First-principles data

At the a collision-limit estimate on ωB97M(2)//PBE0-D3(BJ) level, the gas-phase reaction [BeF2]2 → 2 BeF2 (remark: not checked against measurements) shows a log10 of the upper limit to the high-pressure-limit rate constant (s⁻¹) at 200 °C of 1.0, a log10 of the upper limit to the high-pressure-limit rate constant (s⁻¹) at 300 °C of 3.8 and a log10 of the upper limit to the high-pressure-limit rate constant (s⁻¹) at 400 °C of 5.7.
At the DFT-LDA level, perovskite SrTiO3 with 3 Sr replaced by Ba in a supercell of 4 formula units (lowest arrangement found, (110) film clamped to the lattice of SrRuO3, space group Pmm2, pseudocubic axes a ≤ b) (remark: not checked against measurements; for one orientation of the dopants; the cell is polar, so this may be a frozen ferroelectric's response; omits the quantum motion that keeps real SrTiO3 non-polar; includes local shifts around the defects) shows an ionic polarization calculated from formal charges of 14.1 μC/cm2.